Calculated properties

Al–NH3 bond cleavage in gas-phase Al(NH3) by ωB97M-V//ωB97X-D3(BJ) (remark: not checked against measurements; a structure keeps a stray imaginary mode) -> D_0 0.45 eV
SiCl2Br + I channel of gas-phase SiCl2BrI dissociation by CCSD(T)//ωB97X-D3(BJ) (remark: not checked against measurements) -> D_0 3.01 eV
gas-phase dissociation MoCl4(OEt) → MoCl4 + OEt by PBE0-D3(BJ)//ωB97X-D3(BJ) (remark: not checked against measurements; a structure keeps a stray imaginary mode) -> D_0 2.16 eV
gas-phase dissociation Ir(CNMe) → Ir + CNMe, CNMe: methyl isocyanide by PBE0-D3(BJ)//ωB97X-D3(BJ) (remark: not checked against measurements) -> D_0 2.84 eV
gas-phase dissociation MgCl(NEt2) → MgCl + NEt2 by PBE0-D3(BJ)//ωB97X-D3(BJ) (remark: not checked against measurements) -> D_0 2.82 eV
gas-phase dissociation SiHMe(OEt) → SiH(OEt) + CH3 by CCSD(T)//ωB97X-D3(BJ) (remark: not checked against measurements) -> D_0 2.19 eV
gas-phase dissociation ReO(OMe) → ReO + OCH3 by PBE0-D3(BJ)//ωB97X-D3(BJ) (remark: not checked against measurements; a ground state's spin is unsure; lacks the spin-orbit correction) -> D_0 4.59 eV
COBr + Br channel of gas-phase COBr2 dissociation by CCSD(T)//ωB97X-D3(BJ) (remark: not checked against measurements) -> D_0 2.31 eV
NH2 + OH dissociation channel of the isolated NH2OH molecule, parent molecule: hydroxylamine by PBE0-D3(BJ)//ωB97X-D3(BJ) (remark: not checked against measurements) -> D_0 2.59 eV
WF2 + Cl channel of gas-phase WF2Cl dissociation by ωB97M-V//ωB97X-D3(BJ) (remark: not checked against measurements; a ground state's spin is unsure) -> D_0 3.82 eV
the gas-phase dissociation RuCl2(NH2) → RuCl2 + NH2 by B2GP-PLYP-D3(BJ)//ωB97X-D3(BJ) (remark: not checked against measurements) -> D_0 2.31 eV
gas-phase dissociation RuCpH(CO) → RuCp(CO) + H by ωB97M-V//ωB97X-D3(BJ) (remark: not checked against measurements) -> D_0 2.98 eV
FeO + OH dissociation channel of the isolated FeO(OH) molecule by B2GP-PLYP-D3(BJ)//ωB97X-D3(BJ) (remark: not checked against measurements; the double hybrid and the other functionals disagree; a ground state's spin is unsure) -> D_0 4.42 eV
gas-phase dissociation As(OMe)3 → As(OMe)2 + OCH3 by CCSD(T)//ωB97X-D3(BJ) (remark: not checked against measurements) -> D_0 3.43 eV
gas-phase dissociation CH2NHMe → NHMe + CH2, parent molecule: methylaminomethyl radical by r²SCAN-D4//ωB97X-D3(BJ) (remark: not checked against measurements) -> D_0 3.98 eV
GaF + F channel of gas-phase GaF2 dissociation by PBE0-D3(BJ)//ωB97X-D3(BJ) (remark: not checked against measurements) -> D_0 2.88 eV
gas-phase dissociation ZrF2(NMe2)2 → ZrF(NMe2)2 + F by r²SCAN-D4//ωB97X-D3(BJ) (remark: not checked against measurements) -> D_0 6.65 eV
gas-phase dissociation Se(OH)(OEt) → Se(OH) + OEt by CCSD(T)//ωB97X-D3(BJ) (remark: not checked against measurements; a structure keeps a stray imaginary mode) -> D_0 2.52 eV
gas-phase dissociation GaMe3(C2H4) → GaMe3 + C2H4 by B2GP-PLYP-D3(BJ)//ωB97X-D3(BJ) (remark: not checked against measurements) -> D_0 0.23 eV
the gas-phase dissociation MoO(OMe)2 → Mo(OMe)2 + O by CCSD(T)//ωB97X-D3(BJ) (remark: not checked against measurements; some of this molecule's thresholds have a large triples correction; a ground state's spin is unsure) -> D_0 6.94 eV
gas-phase dissociation Ti(OiPr)4 → Ti(OiPr)3 + OiPr by ωB97M-V//ωB97X-D3(BJ) (remark: not checked against measurements) -> D_0 4.03 eV
gas-phase dissociation CuCp(NH3) → Cu(NH3) + Cp by PBE0-D3(BJ)//ωB97X-D3(BJ) (remark: not checked against measurements) -> D_0 3.09 eV
gas-phase dissociation InMe2(NEt2) → InMe2 + NEt2 by PBE0-D3(BJ)//ωB97X-D3(BJ) (remark: not checked against measurements) -> D_0 2.50 eV
CH2C + N channel of gas-phase CH2CN dissociation, parent molecule: cyanomethyl radical by ωB97M-V//ωB97X-D3(BJ) (remark: not checked against measurements) -> D_0 6.38 eV
TiF2 + NH3 dissociation channel of the isolated TiF2(NH3) molecule by r²SCAN-D4//ωB97X-D3(BJ) (remark: not checked against measurements) -> D_0 1.18 eV
MoF4 + S channel of gas-phase MoSF4 dissociation by B2GP-PLYP-D3(BJ)//ωB97X-D3(BJ) (remark: not checked against measurements) -> D_0 4.11 eV
gas-phase dissociation Al(vinyl)Cl → AlCl + C2H3 by CCSD(T)//ωB97X-D3(BJ) (remark: not checked against measurements) -> D_0 1.77 eV
the gas-phase dissociation BCl2(OiPr) → BCl2 + OiPr by ωB97M-V//ωB97X-D3(BJ) (remark: not checked against measurements) -> D_0 5.96 eV
Ir(CO)2 + CO dissociation channel of the isolated Ir(CO)3 molecule by CCSD(T)//ωB97X-D3(BJ) (remark: not checked against measurements) -> D_0 1.32 eV
the gas-phase dissociation TaCl(NMe2) → TaCl + NMe2 by CCSD(T)//ωB97X-D3(BJ) (remark: not checked against measurements; a ground state's spin is unsure) -> D_0 4.29 eV
the gas-phase dissociation GaMeCl → GaCl + CH3 by B2GP-PLYP-D3(BJ)//ωB97X-D3(BJ) (remark: not checked against measurements) -> D_0 0.82 eV
the gas-phase dissociation SiH2Br2 → SiHBr2 + H by ωB97M-V//ωB97X-D3(BJ) (remark: not checked against measurements) -> D_0 3.82 eV